NbCuCs2Te4 in Fddd | r2SCAN | E_f: -0.85 eV atom⁻¹
Al3CuPd in Cmcm | r2SCAN | bulk modulus: 129 GPa
RhGa3Zn2O8 in R-3m | HSE06 | calculated VBM–CBM gap: 3.53 eV
Au2ZnSiTe4 in I-4 | r2SCAN | crystal density: 7.14 g/cm³ | energy above the convex hull of competing phases: 67 meV/atom | cohesion energy: 2.91 eV atom⁻¹
MoAlO4 in C2/m, temperature: 300 | r2SCAN | largest principal value of the r2SCAN BTE lattice thermal conductivity tensor at room temperature: 36.08 W m-1 K-1 | isotropic average of the lattice thermal conductivity tensor at room temperature without isotopic disorder (phonon Boltzmann equation, r2SCAN meta-GGA): 27.56 W m-1 K-1 | four-phonon contribution to the total scattering rate of heat-carrying phonons at room temperature (BTE, r2SCAN): 2.9 % | phonon mean free path at 50% cumulative lattice thermal conductivity at room temperature (BTE, r2SCAN): 41.2 nm | κL along a at room temperature (BTE, r2SCAN): 21.39 W m-1 K-1 | phonon thermal conductivity along b at room temperature from r²SCAN Boltzmann transport calculations: 36.08 W m-1 K-1
Cr5C4N in Amm2 | r2SCAN | crystal density: 6.60 g/cm³ | energy above the convex hull of competing phases: 97 meV/atom | cohesion energy: 5.35 eV atom⁻¹ | total DOS at the Fermi energy: 0.24 per eV per atom
AlSi8As in Pmn21 | r2SCAN+rVV10 | net spin moment: 0.00 Bohr magnetons per atom
HgLa2O4 in P-3m1 | r2SCAN | net spin moment: 0.00 Bohr magnetons per atom
InMg2Ac in Fm-3m | PBEsol | calculated VBM–CBM gap: 0.00 eV
MnMgO2 in R-3m | r2SCAN+U | largest atom-resolved magnetic moment: 4.24 μ_B | μ_0M_s: 0.00 T | ferromagnetic stabilization energy relative to the lowest competing magnetic order: -43 meV per magnetic atom
Ag2HgAsP in Cmc21 | r2SCAN | crystal density: 7.37 g/cm³ | energy above the convex hull of competing phases: 58 meV/atom | cohesion energy: 2.45 eV atom⁻¹
Mg3Sb2 in P213, temperature: 300, bands: hse06, carriers: electrons, doping: 19 | r2SCAN's bands fitted to HSE06's (with spin-orbit coupling) | input bandgap (HSE06+SOC): 1.76 eV
LiNiAsO4 in Imma | a learned potential, at 300 K with vibrations, on a structure that the potential relaxed and DFT didn't | mean atomic volume at room temperature from a machine-learned force field with lattice vibrations: 9.62 Å³ per atom
BaAgAlAs2 in Cccm | HSE06 | E_f: -0.80 eV atom⁻¹
TaCuAgCsTe4 in Ama2 | HSE06 | calculated VBM–CBM gap: 1.92 eV
ScBa6LiTe4S6 in P-3, (12-30) slab | r2SCAN+rVV10 | surface energy per unit area: 0.47 J m⁻²
PbSb2Te4 in R-3m | r2SCAN+rVV10 | E_f: -0.23 eV atom⁻¹
Be4ZnTe5 in I-4 | DD-r2SCANH with spin-orbit coupling | smallest vertical gap relative to the band gap Eg, both from DD-r2SCANH: 0.75 eV
Tb2SrS4 in Pnma | r2SCAN+rVV10 with independent particles and HSE06's gap, at 589 nm (remark: 4f levels left out) | optical birefringence at λ = 589 nm (provided ħω is below the direct bandgap): 0.061 | real part of the refractive index at 589 nm (provided the direct gap exceeds the photon energy): 2.49
Sc2SiBSe in R3m | PBEsol | crystal density: 4.48 g/cm³ | energy above the convex hull of competing phases: 52 meV/atom | total DOS at the Fermi energy: 0.25 per eV per atom
W3MoTe8 in P63/mmc | HSE06 | calculated minimum vertical gap between the valence and conduction bands: 1.29 eV
Cu3Se4 in P-3m1 | r2SCAN+rVV10 | average volume per atom: 20.0 Å³ per atom
BGO (Bi4Ge3O12) | HSE06 | calculated minimum vertical gap between the valence and conduction bands: 5.04 eV | calculated energy gap including spin-orbit interaction: 4.55 eV | crystal density: 6.94 g/cm³ | energy above the convex hull of competing phases: -35 meV/atom; vs experiment: band gap 4.1 eV (eulytite, 298 K, approximate), band gap 4.1 eV (eulytite, 298 K, approximate value), density 7.13 g/cm³ (298 K)
In2SnSe4 in P-3m1, temperature: 600, bands: hse06, carriers: holes, doping: 19 | strained cells' stresses (r2SCAN) | longitudinal modulus used as AMSET input: 39 GPa